Computed values

* C5H5NO5S in P212121, No. 19: HSE06 calculated least direct gap 6.37 eV, calculated band gap with spin-orbit coupling 6.25 eV
* Ba2CaAsO6 in Fm-3m, No. 225: r2SCAN interband ε2 (0.5 eV) 4.6, interband ε2 (0.75 eV) 4.2, interband ε2 (1 eV) 2.2, interband ε2 (1.25 eV) 1.4, interband ε2 (1.5 eV) 0.36, interband ε2 (2 eV) 0.11
* Li2CoCl4 in P2/m: r²SCAN+U gap slope with pressure -27.7 meV/GPa, calculated gap slope with log volume 0.76 eV, calculated least direct gap slope with log volume 1.03 eV, log moment slope with log volume 0.00, hydrostatic bulk modulus 27.3 GPa
* CsCdPO4 in P21: r2SCAN elastic constant (C44) 14.7 GPa, elastic constant (C55) 13.0 GPa, elastic constant (C66) 18.3 GPa, elastic constant (C15) -4.7 GPa, elastic constant (C25) 3.3 GPa, elastic constant (C35) -6.0 GPa
* Ba-Ca-Au compound Ba3Ca2Au4 in C2/m, No. 12: r2SCAN absorption of a small sphere in water (400 to 700 nm) 44 μm²/μm³, absorption of a small sphere in water (700 to 1350 nm) 6.4 μm²/μm³
* W-Co-Ni compound WCoNi2 in Cmcm, No. 63: r2SCAN resistivity times mean free path along worst axis 32.8 ×10⁻¹⁶ Ω m²
* platinum titanium selenide (PtTiSe4) in P2/m, No. 10: r²SCAN+rVV10 shifted to the HSE06 gap refractive index at long wavelengths 4.56, electronic permittivity 20.7, refractive index at 589 nm 3.56, birefringence at long wavelengths 1.451, birefringence at 589 nm 0.878, onset of direct absorption at 1 per μm 0.77 eV
* rubidium calcium manganese bromide (Rb3CaMn2Br9) in P-3m1, No. 164: r²SCAN+U+rVV10 nearest neighbours (Mn–Br) 2.65 Å, nearest neighbours (Ca–Br) 2.81 Å, nearest neighbours (Rb–Br) 3.79 Å
* FeRh6Ga in C2/m: r2SCAN electrons per atom (filled shells, Ga 4p) 2.2, band centre from the Fermi level (filled shells, Ga 4p) -4.13 eV
* Ba3Ag4Au2 in C2/m: r2SCAN volume 29.2 Å³ per atom
* rubidium mercury gold chloride (RbHg2AuCl8) in P-1, No. 2: r²SCAN+rVV10 electrons per atom (filled shells, Rb 4p) 6.0, band centre from the valence band top (filled shells, Rb 4p) -8.85 eV, electrons per atom (filled shells, Hg 5d) 9.9, band centre from the valence band top (filled shells, Hg 5d) -5.38 eV, electrons per atom (filled shells, Au 5d) 9.0, band centre from the valence band top (filled shells, Au 5d) -3.57 eV
* thallium vanadium sulfide (TlV3S5) in C2/m, No. 12: r2SCAN band centre from the Fermi level (filled shells, S 3p) -3.79 eV
* SnTaV2O8 in Cmmm: r²SCAN+U sunlight absorbed by an opaque piece 82 %, daylight through a 10 nm film 84 %, width of hyperbolic range 0.24 eV, mean interband ε2 from 800 to 2500 nm 0.81
* Y3MgFe8 in R3m: r2SCAN volume 16.2 Å³ per atom
* Nb-Cu-Sn compound Nb5CuSn3 in P63/mcm, No. 193: r2SCAN states at the Fermi level 0.50 per eV per atom
* Ti-Ga-Al compound Ti2Ga3Al in Cmmm, No. 65: r2SCAN mean Bader basin volume (Ti) 11.6 Å³, mean Bader basin volume (Ga) 18.6 Å³, mean Bader basin volume (Al) 13.6 Å³
* sodium lanthanum plutonium sulfide (Na3LaPu2S6) in C2/m, No. 12: r2SCAN sizes of spin moments (with spin-orbit coupling, Pu) 4.57 μB, net spin moment (with spin-orbit coupling) 9.71 μB per formula unit
* La2Pd4SbAs3 in P-4m2: r2SCAN interband ε2 (3 eV) 10, interband ε2 (5 eV) 8.1
* cesium iron scandium selenide (CsFeScSe3) in Cmcm, No. 63: r²SCAN+rVV10 nearest neighbours (Fe–Se) 2.41 Å, nearest neighbours (Sc–Se) 2.74 Å, nearest neighbours (Cs–Se) 3.57 Å
* LaGdO2Te in I4mm: HSE06 calculated band gap 2.38 eV
* C22H40N10O8 in P-1, No. 2: r²SCAN+rVV10 nearest neighbours (H–O) 0.97 Å, nearest neighbours (H–N) 1.01 Å, nearest neighbours (C–H) 1.08 Å, nearest neighbours (C–O) 1.26 Å, nearest neighbours (C–N) 1.33 Å, nearest neighbours (C–C) 1.39 Å
* SrNi2V2O8·2H2O in C2/m: r²SCAN+U shifted to the HSE06 gap refractive index at long wavelengths 1.97, electronic permittivity 3.87, refractive index at 589 nm 2.02, birefringence at long wavelengths 0.069, birefringence at 589 nm 0.073, Abbe number 26
* Ba2Al2Ge3 in C2/m: r2SCAN absorption of a small sphere in water (400 to 700 nm) 10 μm²/μm³, absorption of a small sphere in water (700 to 1350 nm) 4.2 μm²/μm³
* Pr-Zn-Al compound PrZn2Al2 in I4/mmm, No. 139: r2SCAN bulk modulus 84 GPa
* Rb5Li6B11O22 in C2, No. 5: r2SCAN energy of formation -2.50 eV per atom
* SrPd6Sn4 in P-6m2: r2SCAN shear modulus 23.7 GPa, Young's modulus 66.5 GPa, Poisson ratio 0.40, density 9.23 g/cm³, hydrostatic bulk modulus 113 GPa, universal anisotropy index 0.26
* CoBPO4(OH)2 in P3121: r²SCAN+U shear modulus 47.1 GPa, Young's modulus 122 GPa, Poisson ratio 0.30, density 3.23 g/cm³, hydrostatic bulk modulus 101 GPa, universal anisotropy index 0.12
* barium nickel osmium oxide (Ba2NiOsO6) in P-3m1, No. 164: r²SCAN+U interband ε2 (0.5 eV) 3.1, interband ε2 (0.75 eV) 0.09, interband ε2 (1 eV) 0.69, interband ε2 (1.25 eV) 0.80, interband ε2 (1.5 eV) 0.68, interband ε2 (2 eV) 0.77
* Ba-Ag-Al compound BaAg4Al4 in P42/nmc, No. 137: r2SCAN states at the Fermi level 0.40 per eV per atom
* Mg-Zr-Zn compound MgZr4Zn in P4/mmm, No. 123: r2SCAN nearest neighbours (Zr–Zn) 2.90 Å, nearest neighbours (Zr–Zr) 3.15 Å, nearest neighbours (Mg–Mg) 3.21 Å
* Ti3SnC2 MAX phase in P63/mmc, No. 194, Mössbauer hyperfine parameters of 119Sn: r2SCAN isomer shift against CaSnO3 or SnO2 (Sn) 2.04 mm/s, quadrupole splitting (Sn) 2.42 mm/s, field gradient Vzz (Sn) -29.1 ×10²¹ V/m², field gradient's asymmetry (Sn) 0.00
* SrPt2Bi2 in P21/m: r²SCAN+rVV10 states at the Fermi level per eV per atom of its element (Sr 4d) 0.30, states at the Fermi level per eV per atom of its element (Pt 5d) 0.29, states at the Fermi level per eV per atom of its element (Bi 6s) 0.043, states at the Fermi level per eV per atom of its element (Bi 6p) 0.42